* aqueous [Cr(C2O4)(H2O)4]⁺ ion, octahedral, quartet, ligand bound by 2 carboxyl O; ligand, in any protonation state: oxalate: B3LYP-D4/C-PCM with no outer waters length of the shortest bond between Cr and a carboxyl O of the ligand 1.930 Å, maximum Cr–O(carboxyl) bond distance 1.935 Å, minimum Cr–O(H2O) bond distance 2.019 Å, longest Cr–O(H2O) bond 2.037 Å